{"formula": "amorphous SiO2 with 4.1 OH per nm²", "case": "reaction [C4H12NSi]* + RuCpEt(CO)2 → [C4H12NSi]Ru(C5H5)Et(CO)* + CO (RuCpEt(CO)2 = dicarbonyl(cyclopentadienyl)(ethyl)ruthenium) at a full inhibitor layer of bis(dimethylamino)dimethylsilane (bound by SiMe2(NMe2)2 + H* → SiC4H12N* + C2H7N; 2.1 per nm²), 1.45 nm² cell", "xc": "optB88-vdW//r2SCAN+rVV10", "remark": "not checked against measurements; one patch of a glass that a learned potential made; the slab has a lower form", "final-state energy with products adsorbed, relative to reactants at infinite separation [eV]": 0.71, "reaction energy to the fully separated products, referenced to the separated reactants [eV]": 0.96}
{"formula": "amorphous HfO2 with 6.7 OH per 100 Å² of surface", "case": "reaction O-H* + Mo(cht)(CO)3 → O-Mo(CO)3(cht·H)* (Mo(cht)(CO)3 = tricarbonyl(cycloheptatriene)molybdenum), supercell area of 1.19 nm²", "xc": "ωB97M-V//r2SCAN+rVV10", "remark": "r2SCAN+rVV10 missed its lab check on barriers; a higher saddle may lie on the way; a lower path may exist; one patch of a glass that a learned potential made", "energy barrier with respect to the adsorbed state [eV]": 1.95, "ETS − E(separated reactants) [eV]": 0.69}
{"formula": "TiN (100), bare", "case": "tricarbonyl(trimethylenemethane)ruthenium adsorbed on a full inhibitor layer of 2,2,6,6-tetramethyl-3,5-heptanedione (enol) (bound by Hthd → C11H19O2* + ½ H2; 1.7 per nm²), supercell area of 1.78 nm²", "xc": "optB88-vdW//r2SCAN+rVV10", "remark": "not checked against measurements", "molecular adsorption energy, E(surface + molecule) − E(surface) − E(molecule) [eV]": -0.64}
{"formula": "bare Ru(0001) surface", "case": "reaction AlH3(NMe3) → AlH2(NMe3)* + H* (AlH3(NMe3) = trihydrido(trimethylamine)aluminium) at a full inhibitor layer of butanethiol (bound by BuSH → C4H9S* + ½ H2; 5.7 per nm²), less one molecule per cell,, 1.57 nm² supercell, gas pressure 10 Pa", "xc": "transition-state theory on r2SCAN+rVV10", "remark": "not checked against measurements; from a constrained structure, not a true saddle; other bonds change too; the top may be a constrained point on the way into the layer; with estimated vibrations", "common logarithm of the net per-site reaction rate in s⁻¹ at 150 °C, competition from other reactions ignored": -1.9, "common logarithm of the net per-site reaction rate in s⁻¹ at 250 °C, competition from other reactions ignored": -1.6, "common logarithm of the net per-site reaction rate in s⁻¹ at 350 °C, competition from other reactions ignored": -1.4}